Calculated properties

| compound | system | theory | remark | quadrupole coupling constant C_Q of ¹¹⁵In [MHz] |
|---|---|---|---|---|
| amorphous ternary oxide containing indium and zinc in a mole ratio of 2 to 1 | In atom (bonded to 6 O; 3.61 Å from the defect) at an O vacancy holding one H (charge +1; as H on metal; the missing O was bonded to 3 In and 1 Zn; nearest metals In at 2.1 Å, Zn at 2.4 Å, In at 2.6 Å, In at 2.7 Å and In at 3.0 Å) | LAK on r2SCAN geometries | such values missed their lab check, which had only other elements; a learned potential made the glass; includes a lasting rearrangement of the glass | -181 |
| amorphous In-Ga-Zn oxide (In:Ga:Zn = 2:3:1) | In atom (bonded to 7 O; to 6 O without the defect; 3.79 Å from the defect) at interstitial H (charge -1; as H on metal; nearest metals In at 1.9 Å, In at 1.9 Å, In at 2.8 Å, Ga at 3.0 Å and Ga at 3.1 Å) | LAK on r2SCAN geometries | such values missed their lab check, which had only other elements; a learned potential made the glass; usually not the lowest form at this charge; includes a lasting rearrangement of the glass | -93 |
| amorphous In-Ga-Zn oxide (In:Ga:Zn = 1:4:1) | In atom (bonded to 5 O; 3.39 Å from the defect) at an O vacancy holding two H (charge 0; as two H on metals; the missing O was bonded to 1 In, 1 Ga and 1 Zn; nearest metals Zn at 2.1 Å, Ga at 2.2 Å, In at 2.6 Å, Ga at 2.8 Å and Zn at 3.1 Å) | LAK on r2SCAN geometries | such values missed their lab check, which had only other elements; a learned potential made the glass | 311 |
| amorphous ternary oxide containing indium and zinc in a mole ratio of 1 to 2 | In atom (bonded to 6 O; 3.24 Å from the defect) at interstitial H (charge -1; as a hydroxyl; nearest metals Zn at 2.4 Å, In at 2.5 Å, Zn at 2.6 Å, In at 2.7 Å and Zn at 2.7 Å) | HSE06 on r2SCAN geometries | such values missed their lab check, which had only other elements; a learned potential made the glass; it may ionize in a larger cell; metals trap two of the electrons, and in HSE06 such forms are almost never as stable as charge +1 | -245 |